First-principles data

Within DFT (PBEsol), a supported Ir_4 cluster on bare m-ZrO2(-111) (putative global minimum, unreacted with the surface) (remark: the same calculation in r2SCAN+rVV10 missed its lab check) is found to have a formation energy per atom relative to the bulk metal of 2.67 eV and an average energy per atom needed to remove all atoms of the cluster from the surface to vacuum as free atoms of 5.70 eV.